Relaxed structures from a DFT study of Al on Si's site next to O on C's site in SiC (P63mc)

They can include metastable forms and reference structures, such as a clean host or a free molecule. Learned potentials proposed many of the starting structures, and made any amorphous part.

A periodic cell (AlC199OSi199, net moment 1 μB), relaxed in DD-r2SCAN (15.1% exact exchange):
400
Lattice="15.3472 0 0 -7.6736 13.2911 0 0 0 20.0951" pbc="T T T"
Si 3.069 0.001 -0.001
Si 6.138 0.001 0.001
Si 9.208 0.001 0
Si -1.536 2.659 -0.002
Si 1.534 2.659 -0.002
Si 4.603 2.658 -0.002
Si 7.673 2.659 -0.001
Si 10.742 2.659 -0.001
Si -3.07 5.317 0
Si -0.001 5.317 0
Si -4.605 7.975 0
Si -1.535 7.975 0.003
Si 1.535 7.974 0
Si -3.07 10.633 0.001
Si -0.001 10.633 0.002
Si 3.069 10.633 -0.001
C 3.066 0.001 1.884
C 6.135 0 1.886
C 9.205 0.001 1.884
C 12.274 0.001 1.881
C 15.343 0.002 1.881
C 1.532 2.66 1.882
C 4.602 2.659 1.883
C 7.671 2.659 1.883
C 10.74 2.66 1.883
C 13.809 2.66 1.882
C -0.003 5.319 1.884
C 3.067 5.318 1.881
C 6.137 5.317 1.881
C 9.206 5.318 1.883
C 12.275 5.318 1.884
C -1.538 7.978 1.889
C 1.532 7.975 1.884
C 4.601 7.975 1.881
C 7.67 7.974 1.88
C 10.74 7.976 1.885
C -3.074 10.635 1.887
C -0.005 10.633 1.888
C 3.065 10.633 1.883
C 6.134 10.633 1.879
C 9.204 10.634 1.883
Si -0.004 1.775 2.509
Si 3.066 1.774 2.511
Si 6.136 1.773 2.512
Si 9.206 1.773 2.512
Si 12.274 1.774 2.511
Si -1.538 4.432 2.512
Si 1.532 4.433 2.51
Si 4.602 4.432 2.51
Si 7.671 4.431 2.511
Si 10.74 4.432 2.512
Si -3.072 7.09 2.513
Si -0.003 7.091 2.513
Si 3.066 7.089 2.51
Si 6.135 7.088 2.509
Si 9.205 7.089 2.51
Si -4.608 9.749 2.511
Si 1.531 9.747 2.512
Si 4.599 9.747 2.508
Si 7.666 9.746 2.504
Si -1.542 9.751 2.519
Si -6.144 12.408 2.508
Si -3.074 12.407 2.514
Si -0.002 12.406 2.512
Si 3.066 12.406 2.51
Si 6.134 12.406 2.507
C -0.006 1.776 4.398
C 3.063 1.776 4.402
C 6.135 1.773 4.401
C 9.205 1.773 4.402
C 12.273 1.774 4.401
C -1.539 4.434 4.402
C 1.53 4.436 4.398
C 4.6 4.433 4.399
C 7.67 4.432 4.401
C 10.74 4.433 4.402
C -3.074 7.092 4.404
C -0.006 7.094 4.404
C 3.064 7.09 4.4
C 6.133 7.088 4.399
C 9.204 7.091 4.402
C 1.527 9.748 4.402
C 4.595 9.746 4.397
C 7.66 9.745 4.392
C -4.613 9.75 4.406
C -1.549 9.755 4.418
C -6.147 12.408 4.398
C -3.078 12.409 4.409
C -0.003 12.405 4.401
C 3.064 12.405 4.4
C 6.13 12.405 4.395
Si 3.06 0.008 5.021
Si 6.139 0.001 5.022
Si 9.204 0.001 5.023
Si 12.271 0.002 5.02
Si 15.335 0.004 5.015
Si 1.527 2.665 5.019
Si 4.601 2.662 5.021
Si 7.67 2.659 5.023
Si 10.739 2.66 5.023
Si 13.807 2.661 5.022
Si -0.004 5.321 5.023
Si 3.065 5.318 5.022
Si 6.135 5.317 5.021
Si 9.205 5.317 5.022
Si 12.274 5.319 5.024
Si -1.541 7.978 5.028
Si 1.53 7.976 5.023
Si 4.598 7.975 5.02
Si 7.666 7.974 5.017
Si 10.739 7.975 5.022
Si -3.086 10.643 5.037
Si -0.005 10.636 5.027
Si 3.062 10.633 5.021
Si 6.126 10.634 5.014
Si 9.189 10.632 5
C 3.053 0.01 6.918
C 9.205 0 6.907
C 12.268 0.002 6.904
C 15.329 0.003 6.894
C 1.526 2.67 6.896
C 4.6 2.661 6.898
C 7.671 2.659 6.907
C 10.739 2.661 6.907
C 13.806 2.663 6.906
C -3.073 5.322 6.908
C -0.005 5.324 6.905
C 3.066 5.317 6.905
C 6.136 5.317 6.905
C 9.206 5.32 6.906
C -4.607 7.979 6.908
C -1.542 7.984 6.912
C 1.531 7.976 6.907
C 4.599 7.974 6.904
C 7.666 7.976 6.902
C -0.01 10.634 6.91
C 3.06 10.632 6.904
C 6.121 10.632 6.898
C 9.174 10.629 6.884
C -1.533 13.288 6.9
C -3.109 10.653 6.959
Si 1.5 0.907 7.541
Si 4.617 0.892 7.538
Si 7.674 0.887 7.539
Si 10.737 0.889 7.536
Si 13.798 0.891 7.535
Si 3.065 3.542 7.533
Si 6.135 3.544 7.536
Si 9.205 3.546 7.536
Si 12.273 3.549 7.537
Si -0.006 3.552 7.537
Si -1.537 6.207 7.539
Si 1.533 6.203 7.536
Si 4.601 6.201 7.534
Si 7.67 6.203 7.532
Si 10.74 6.204 7.537
Si -3.076 8.863 7.548
Si -0.001 8.862 7.539
Si 3.066 8.861 7.535
Si 6.13 8.862 7.531
Si 9.2 8.857 7.517
Si -4.679 11.536 7.465
Si -1.536 11.528 7.546
Si 1.531 11.52 7.539
Si 4.59 11.522 7.532
Si 7.64 11.528 7.52
O -4.994 11.611 9.194
C 1.443 0.933 9.39
C 4.669 0.892 9.388
C 7.692 0.888 9.428
C 10.739 0.892 9.425
C 13.783 0.893 9.424
C 3.068 3.536 9.422
C -0.011 3.561 9.425
C 6.143 3.552 9.425
C 9.209 3.552 9.425
C 12.271 3.553 9.426
C -1.53 6.2 9.429
C 1.538 6.2 9.426
C 4.605 6.201 9.424
C 7.678 6.213 9.422
C 10.742 6.214 9.426
C -3.052 8.838 9.434
C 0.011 8.858 9.43
C 3.073 8.859 9.426
C 6.137 8.864 9.422
C 9.221 8.887 9.409
C -1.473 11.529 9.43
C 1.554 11.52 9.428
C 4.594 11.523 9.422
C 7.629 11.53 9.413
Al 3.043 0.026 10.024
Si 6.152 0.013 10.047
Si 9.215 0.002 10.049
Si 12.266 0.005 10.047
Si 15.325 0.027 10.037
Si 4.61 2.64 10.035
Si 1.517 2.657 10.037
Si 7.676 2.66 10.045
Si 10.741 2.663 10.047
Si 13.806 2.665 10.044
Si -3.069 5.322 10.048
Si 0.001 5.317 10.049
Si 3.072 5.306 10.045
Si 6.142 5.318 10.045
Si 9.21 5.321 10.046
Si 1.543 7.969 10.049
Si 4.605 7.97 10.045
Si 7.673 7.981 10.042
Si 3.075 10.631 10.049
Si 6.114 10.636 10.045
Si 9.121 10.634 10.011
Si -4.598 7.982 10.052
Si -1.514 7.963 10.059
Si 0.035 10.627 10.058
Si -2.852 10.537 10.162
C -0.001 0.001 11.927
C 9.213 -0.001 11.934
C 12.277 0 11.931
C 4.607 2.649 11.925
C -1.535 2.659 11.93
C 1.538 2.651 11.928
C 7.677 2.658 11.931
C 10.744 2.66 11.931
C -3.067 5.319 11.932
C 0.006 5.313 11.933
C 3.074 5.311 11.929
C 6.143 5.316 11.929
C 9.212 5.319 11.93
C -4.598 7.98 11.931
C -1.521 7.967 11.942
C 1.543 7.971 11.934
C 4.61 7.973 11.929
C 7.682 7.979 11.923
C 0.018 10.628 11.942
C 3.079 10.631 11.933
C 6.143 10.635 11.927
C -6.111 10.653 11.881
C -1.529 13.286 11.934
C -3.029 10.618 11.999
C -4.598 13.263 11.985
Si 7.684 9.754 12.541
Si 0.003 1.772 12.556
Si 3.074 1.751 12.554
Si 6.141 1.768 12.558
Si 9.211 1.772 12.56
Si 12.279 1.773 12.558
Si -1.531 4.43 12.56
Si 1.541 4.421 12.558
Si 4.608 4.421 12.554
Si 7.677 4.429 12.558
Si 10.746 4.431 12.559
Si -3.061 7.088 12.564
Si 0.011 7.08 12.566
Si 3.077 7.082 12.559
Si 6.144 7.088 12.556
Si 9.214 7.09 12.558
Si -1.502 9.732 12.592
Si 1.549 9.743 12.567
Si 4.611 9.744 12.561
Si -4.59 9.75 12.557
Si -6.129 12.418 12.562
Si -3.067 12.408 12.577
Si 0.006 12.403 12.565
Si 3.073 12.404 12.562
Si 6.141 12.409 12.557
C 0.002 1.771 14.449
C 12.28 1.772 14.449
C 1.539 4.427 14.45
C 4.609 4.427 14.447
C 7.678 4.43 14.448
C 10.746 4.431 14.45
C 3.076 7.085 14.45
C 6.145 7.089 14.446
C 9.214 7.089 14.447
C -4.601 9.75 14.447
C 4.611 9.745 14.45
C 7.685 9.75 14.434
C 6.14 12.405 14.448
C 3.073 1.772 14.452
C 6.143 1.769 14.451
C 9.211 1.771 14.45
C -1.532 4.43 14.45
C -3.064 7.09 14.453
C 0.008 7.084 14.455
C -1.514 9.737 14.475
C 1.545 9.743 14.456
C -6.143 12.399 14.455
C -3.056 12.4 14.466
C 0.006 12.402 14.456
C 3.073 12.403 14.452
Si 9.212 -0.001 15.073
Si 12.28 0 15.07
Si -1.532 2.657 15.07
Si 1.54 2.655 15.069
Si 4.606 2.655 15.069
Si 7.676 2.657 15.07
Si 10.746 2.658 15.07
Si -3.066 5.316 15.072
Si 0.006 5.312 15.072
Si 3.074 5.312 15.069
Si 6.142 5.315 15.067
Si 9.212 5.316 15.069
Si -4.6 7.976 15.07
Si -1.525 7.968 15.082
Si 1.542 7.971 15.074
Si 4.609 7.973 15.069
Si 7.679 7.976 15.064
Si -6.134 10.635 15.072
Si -3.058 10.63 15.075
Si 0.012 10.631 15.082
Si 3.077 10.632 15.073
Si 6.145 10.634 15.064
Si -7.672 13.29 15.071
Si -4.6 13.288 15.068
Si -1.528 13.289 15.077
C 7.676 7.976 16.95
C 0.001 0 16.956
C 6.143 0 16.961
C 9.211 0 16.957
C 12.28 0 16.954
C -1.533 2.658 16.955
C 1.536 2.657 16.955
C 4.606 2.657 16.955
C 7.676 2.658 16.955
C 10.745 2.659 16.955
C -3.067 5.316 16.956
C 0.002 5.314 16.957
C 3.072 5.315 16.954
C 6.141 5.316 16.952
C 9.21 5.317 16.953
C -4.602 7.975 16.955
C -1.531 7.97 16.963
C 1.538 7.973 16.958
C 4.607 7.974 16.953
C -6.136 10.631 16.956
C -3.066 10.629 16.96
C 0.006 10.633 16.964
C 3.073 10.632 16.957
C 6.143 10.632 16.95
C -4.603 13.289 16.955
Si 1.537 0.885 17.582
Si 4.605 0.885 17.583
Si 7.676 0.886 17.586
Si 10.745 0.887 17.583
Si 13.814 0.886 17.583
Si 0.002 3.543 17.583
Si 3.071 3.542 17.582
Si 6.14 3.544 17.582
Si 9.21 3.545 17.582
Si 12.279 3.544 17.583
Si -1.532 6.2 17.587
Si 1.537 6.2 17.584
Si 4.606 6.201 17.581
Si 7.675 6.203 17.579
Si 10.745 6.203 17.583
Si -3.067 8.859 17.587
Si 0.003 8.859 17.588
Si 3.072 8.86 17.584
Si 6.141 8.861 17.58
Si 9.21 8.861 17.583
Si -4.601 11.518 17.584
Si -1.532 11.518 17.587
Si 1.539 11.52 17.588
Si 4.607 11.519 17.581
Si 7.676 11.519 17.582
C 1.534 0.886 19.474
C 4.604 0.886 19.474
C 7.673 0.887 19.476
C 10.742 0.887 19.473
C 13.811 0.887 19.473
C -0.001 3.544 19.474
C 3.069 3.544 19.473
C 6.139 3.544 19.473
C 9.208 3.545 19.473
C 12.277 3.545 19.474
C -1.535 6.203 19.477
C 1.534 6.202 19.474
C 4.604 6.202 19.472
C 7.673 6.203 19.47
C 10.743 6.203 19.474
C -3.07 8.861 19.477
C 0 8.86 19.477
C 3.069 8.861 19.474
C 6.139 8.861 19.47
C 9.208 8.861 19.473
C -4.605 11.519 19.475
C -1.535 11.519 19.477
C 1.535 11.519 19.477
C 4.604 11.519 19.471
C 7.673 11.519 19.472
Si -0.001 0.001 20.092
Si 12.277 0.001 20.092
Si 3.069 5.316 20.093
Si 6.138 5.317 20.092
Si 9.207 5.317 20.093
Si 4.604 7.974 20.092
Si 7.673 7.974 20.091
Si -6.14 10.633 20.093
Si 6.137 10.633 20.09

A periodic cell (AlC199OSi199, charge -1), relaxed in DD-r2SCAN (15.1% exact exchange):
400
Lattice="15.3472 0 0 -7.6736 13.2911 0 0 0 20.0951" pbc="T T T"
Si 6.138 0.001 0
Si 9.208 0.002 0.001
Si -1.536 2.659 -0.001
Si 7.673 2.659 -0.001
Si 10.742 2.66 -0.001
Si -3.071 5.317 0.001
Si -0.001 5.316 0.001
Si -4.605 7.975 -0.001
Si -1.536 7.976 0.004
Si 1.534 7.974 0.001
Si -3.071 10.634 0
Si -0.002 10.633 0.003
Si 3.068 10.634 -0.001
C 3.066 0.002 1.881
C 6.135 0.001 1.884
C 9.205 0.002 1.884
C 12.273 0.002 1.881
C 15.341 0.002 1.878
C 1.53 2.661 1.88
C 4.602 2.66 1.881
C 7.671 2.66 1.883
C 10.739 2.66 1.883
C 13.808 2.66 1.883
C -0.004 5.319 1.885
C 3.066 5.317 1.881
C 6.136 5.316 1.88
C 9.205 5.318 1.882
C 12.274 5.318 1.885
C -1.539 7.979 1.889
C 1.53 7.975 1.885
C 4.6 7.974 1.879
C 7.669 7.972 1.876
C 10.739 7.976 1.883
C -3.074 10.635 1.884
C -0.006 10.633 1.888
C 3.063 10.634 1.882
C 6.13 10.634 1.874
C 9.202 10.633 1.879
Si -0.005 1.774 2.511
Si 3.065 1.776 2.508
Si 6.136 1.773 2.513
Si 9.205 1.774 2.514
Si 12.274 1.774 2.512
Si -1.539 4.432 2.514
Si 1.53 4.433 2.512
Si 4.6 4.431 2.51
Si 7.67 4.431 2.512
Si 10.739 4.432 2.513
Si -3.073 7.091 2.515
Si -0.006 7.091 2.517
Si 3.064 7.089 2.512
Si 6.133 7.088 2.508
Si 9.204 7.09 2.51
Si -4.608 9.748 2.51
Si 1.528 9.748 2.514
Si 4.597 9.746 2.508
Si 7.661 9.744 2.497
Si -1.544 9.751 2.521
Si -6.145 12.408 2.505
Si -3.074 12.407 2.514
Si -0.003 12.406 2.514
Si 3.065 12.406 2.512
Si 6.133 12.406 2.507
C -0.007 1.775 4.398
C 3.062 1.78 4.393
C 6.134 1.774 4.4
C 9.204 1.774 4.403
C 12.272 1.774 4.401
C -1.541 4.434 4.403
C 1.527 4.435 4.399
C 4.598 4.433 4.397
C 7.669 4.432 4.401
C 10.739 4.433 4.403
C -3.075 7.092 4.404
C -0.01 7.095 4.406
C 3.061 7.089 4.4
C 6.129 7.087 4.396
C 9.202 7.092 4.4
C -4.614 9.75 4.399
C 1.523 9.748 4.403
C 4.59 9.745 4.395
C 7.649 9.74 4.378
C -1.552 9.756 4.418
C -6.149 12.408 4.39
C -3.078 12.41 4.403
C -0.004 12.406 4.4
C 3.063 12.405 4.401
C 6.129 12.405 4.395
Si 3.06 0.013 5.013
Si 6.137 0 5.026
Si 9.203 0 5.026
Si 12.27 0.001 5.023
Si 15.337 0.001 5.019
Si 1.527 2.664 5.023
Si 4.599 2.661 5.021
Si 7.669 2.659 5.026
Si 10.738 2.66 5.026
Si 13.807 2.661 5.026
Si -0.007 5.322 5.027
Si 3.063 5.317 5.024
Si 6.132 5.316 5.022
Si 9.203 5.319 5.024
Si 12.273 5.32 5.027
Si -1.545 7.982 5.035
Si 1.527 7.977 5.027
Si 4.595 7.974 5.021
Si 7.661 7.974 5.014
Si 10.738 7.978 5.025
Si -3.09 10.645 5.042
Si -0.009 10.637 5.032
Si 3.058 10.633 5.023
Si 6.122 10.632 5.013
Si 9.178 10.625 4.983
C 9.152 10.613 6.843
C 3.055 0.019 6.891
C 9.205 0 6.908
C 12.268 0.002 6.905
C 15.332 0 6.896
C 1.524 2.667 6.898
C 4.598 2.661 6.896
C 7.67 2.66 6.907
C 10.739 2.663 6.908
C 13.806 2.663 6.907
C -3.074 5.324 6.91
C -0.008 5.325 6.908
C 3.064 5.316 6.906
C 6.134 5.316 6.904
C 9.205 5.322 6.906
C -4.607 7.981 6.907
C -1.548 7.99 6.917
C 1.527 7.976 6.908
C 4.595 7.973 6.903
C 7.659 7.973 6.898
C -0.014 10.635 6.911
C 3.056 10.631 6.904
C 6.112 10.63 6.894
C -1.532 13.288 6.898
C -3.119 10.661 6.957
Si -4.712 11.541 7.427
Si 4.615 0.888 7.536
Si 7.672 0.887 7.543
Si 10.737 0.889 7.538
Si 13.802 0.889 7.538
Si 3.063 3.539 7.536
Si 6.133 3.543 7.538
Si 9.204 3.549 7.538
Si -0.005 3.551 7.541
Si 12.274 3.551 7.539
Si -1.54 6.214 7.546
Si 1.53 6.203 7.539
Si 4.598 6.2 7.535
Si 7.667 6.203 7.532
Si 10.74 6.211 7.539
Si -0.006 8.866 7.545
Si 3.062 8.86 7.537
Si 6.125 8.862 7.531
Si 9.196 8.858 7.508
Si 1.526 11.519 7.544
Si 4.586 11.52 7.534
Si 7.636 11.522 7.522
Si 1.51 0.9 7.554
Si -3.081 8.879 7.57
Si -1.541 11.529 7.566
O -5.23 11.694 9.037
C 1.471 0.918 9.405
C 4.679 0.895 9.381
C 7.699 0.894 9.429
C 10.742 0.895 9.427
C 13.787 0.895 9.425
C 3.07 3.534 9.422
C -0.007 3.56 9.428
C 6.143 3.552 9.425
C 9.211 3.557 9.426
C 12.273 3.557 9.427
C -1.532 6.213 9.433
C 1.538 6.199 9.428
C 4.603 6.199 9.424
C 7.677 6.214 9.421
C 10.744 6.224 9.428
C -3.054 8.881 9.449
C 0.011 8.859 9.433
C 3.071 8.858 9.427
C 6.131 8.861 9.421
C 9.215 8.888 9.399
C -1.443 11.528 9.437
C 1.559 11.52 9.432
C 4.584 11.523 9.423
C 7.59 11.521 9.415
Si -0.012 0.021 10.032
Si 6.156 0.003 10.039
Si 9.216 0.001 10.049
Si 12.269 0.005 10.045
Si 1.526 2.64 10.038
Si 4.608 2.629 10.032
Si -1.538 2.666 10.044
Si 7.677 2.662 10.044
Si 10.743 2.666 10.046
Si -3.068 5.331 10.048
Si -0.002 5.32 10.048
Si 3.071 5.302 10.044
Si 6.142 5.317 10.044
Si 9.213 5.329 10.045
Si -4.588 8.007 10.046
Si 1.538 7.969 10.05
Si 4.602 7.968 10.045
Si 7.674 7.987 10.037
Si 3.071 10.632 10.049
Si 6.099 10.634 10.046
Si 9.114 10.643 9.99
Al -4.572 13.197 10.02
Si -1.533 7.994 10.059
Si 0.029 10.63 10.059
Si -2.989 10.691 10.158
C 9.215 -0.001 11.935
C 12.278 0 11.931
C 15.346 0 11.927
C 1.54 2.65 11.93
C 4.608 2.647 11.925
C -1.534 2.66 11.931
C 7.678 2.659 11.931
C 10.745 2.662 11.931
C -3.066 5.322 11.933
C 0.007 5.312 11.934
C 3.075 5.309 11.93
C 6.144 5.317 11.929
C 9.213 5.323 11.93
C -4.597 7.986 11.93
C -1.518 7.969 11.945
C 1.545 7.969 11.936
C 4.61 7.972 11.93
C 7.683 7.982 11.921
C 0.024 10.626 11.947
C 3.081 10.629 11.935
C 6.14 10.633 11.93
C -6.11 10.658 11.874
C -1.528 13.285 11.934
C -3.001 10.605 12.039
C -4.597 13.264 12
Si 3.075 1.742 12.549
Si 7.691 9.759 12.534
Si 0.005 1.769 12.554
Si 6.141 1.763 12.555
Si 9.211 1.772 12.557
Si 12.281 1.774 12.556
Si -1.53 4.431 12.558
Si 1.541 4.417 12.556
Si 4.609 4.418 12.551
Si 7.678 4.43 12.555
Si 10.747 4.434 12.557
Si -3.06 7.096 12.561
Si 0.009 7.081 12.564
Si 3.076 7.081 12.558
Si 6.146 7.089 12.553
Si 9.219 7.096 12.553
Si -1.5 9.732 12.598
Si 1.549 9.743 12.567
Si 4.612 9.744 12.561
Si -4.574 9.763 12.554
Si -6.124 12.418 12.56
Si -3.067 12.394 12.579
Si 0.004 12.401 12.562
Si 3.073 12.403 12.56
Si 6.144 12.409 12.554
C 0.003 1.77 14.449
C 12.281 1.772 14.449
C 1.54 4.426 14.45
C 4.61 4.427 14.446
C 7.679 4.43 14.448
C 10.747 4.432 14.449
C 6.146 7.089 14.445
C 9.215 7.09 14.446
C 7.686 9.751 14.433
C 6.14 12.405 14.447
C 3.075 1.774 14.453
C 6.145 1.77 14.451
C 9.213 1.771 14.45
C -1.531 4.43 14.45
C -3.062 7.092 14.454
C 0.01 7.082 14.456
C 3.077 7.084 14.45
C -1.503 9.732 14.487
C 1.549 9.742 14.458
C 4.612 9.744 14.451
C -4.6 9.75 14.451
C -6.142 12.398 14.457
C -3.052 12.402 14.476
C 0.008 12.401 14.458
C 3.074 12.403 14.452
Si 12.281 0 15.068
Si -1.53 2.657 15.068
Si 1.542 2.654 15.067
Si 4.607 2.654 15.067
Si 7.676 2.657 15.067
Si 10.746 2.659 15.068
Si -3.065 5.318 15.069
Si 0.007 5.312 15.07
Si 3.075 5.311 15.067
Si 6.143 5.315 15.064
Si 9.213 5.318 15.066
Si -4.598 7.98 15.068
Si -1.521 7.969 15.084
Si 1.543 7.97 15.073
Si 4.61 7.972 15.068
Si 7.681 7.978 15.06
Si -6.131 10.634 15.071
Si -3.052 10.629 15.072
Si 0.015 10.629 15.085
Si 3.078 10.631 15.072
Si 6.148 10.633 15.061
Si -7.67 13.288 15.069
Si -4.597 13.288 15.065
Si -1.527 13.288 15.077
Si 1.539 13.289 15.071
C 7.677 7.976 16.948
C 6.144 10.632 16.95
C 0.001 0 16.956
C 3.071 -0.001 16.956
C 6.145 0.001 16.963
C 9.212 0.001 16.958
C 12.28 0.001 16.954
C -1.533 2.658 16.954
C 1.536 2.657 16.956
C 4.608 2.657 16.955
C 7.677 2.658 16.955
C 10.745 2.659 16.954
C -3.067 5.316 16.956
C 0.002 5.314 16.957
C 3.072 5.314 16.954
C 6.141 5.316 16.951
C 9.211 5.317 16.952
C -4.601 7.975 16.955
C -1.53 7.968 16.967
C 1.538 7.973 16.959
C 4.607 7.973 16.953
C -6.136 10.631 16.957
C -3.064 10.629 16.961
C 0.009 10.634 16.968
C 3.074 10.633 16.958
Si 1.537 0.885 17.581
Si 4.606 0.885 17.582
Si 7.677 0.887 17.586
Si 10.745 0.887 17.582
Si 13.814 0.887 17.581
Si 0.002 3.542 17.583
Si 3.071 3.542 17.581
Si 6.141 3.543 17.58
Si 9.21 3.545 17.581
Si 12.28 3.544 17.582
Si -1.532 6.199 17.588
Si 1.537 6.2 17.583
Si 4.606 6.201 17.58
Si 7.675 6.203 17.577
Si 10.745 6.203 17.581
Si -3.066 8.859 17.586
Si 0.003 8.86 17.588
Si 3.072 8.86 17.583
Si 6.142 8.861 17.578
Si 9.211 8.861 17.581
Si -4.6 11.518 17.582
Si -1.531 11.518 17.587
Si 1.54 11.52 17.589
Si 4.608 11.519 17.58
Si 7.677 11.519 17.58
C 1.533 0.886 19.473
C 4.604 0.886 19.474
C 7.674 0.887 19.476
C 10.742 0.888 19.473
C 13.811 0.888 19.472
C -0.001 3.545 19.474
C 3.069 3.544 19.472
C 6.139 3.545 19.472
C 9.208 3.545 19.472
C 12.277 3.545 19.474
C -1.535 6.202 19.479
C 1.534 6.202 19.474
C 4.604 6.202 19.471
C 7.673 6.202 19.468
C 10.743 6.203 19.473
C -3.07 8.86 19.477
C 0 8.86 19.479
C 3.069 8.861 19.474
C 6.138 8.861 19.469
C 9.208 8.86 19.472
C -4.605 11.519 19.474
C -1.535 11.519 19.478
C 1.535 11.52 19.479
C 4.603 11.52 19.47
C 7.672 11.519 19.471
Si -0.002 0.001 20.091
Si 3.069 0.001 20.092
Si 12.276 0.001 20.092
Si 1.533 2.659 20.093
Si 4.604 2.658 20.092
Si 3.068 5.316 20.093
Si 6.138 5.316 20.091
Si 9.207 5.317 20.092
Si 4.603 7.974 20.091
Si 7.672 7.973 20.089
Si -6.14 10.633 20.091
Si 6.136 10.634 20.088
